{"formula": "Si", "sg": "Fd-3m", "case": "cleavage through a sheet of P on Si sites in the (111) plane, 3.9 P per nm² or 1 per 2 primitive cells of the plane, neutral cell, cut between atomic planes 2.36 Å apart", "xc": "r²SCAN+rVV10 on r²SCAN geometries", "remark": "not checked against measurements; may depend on the slab's thickness; less certain, as the guest may lift the face's reconstruction", "change in relaxed work of separation per P atom (bulk-to-surface segregation energy, negative if embrittling) [eV]": -1.50, "relative change in relaxed work of separation with respect to the pure crystal [%]": -28.3, "ideal work of separation to form two relaxed surfaces [J/m^2]": 2.36}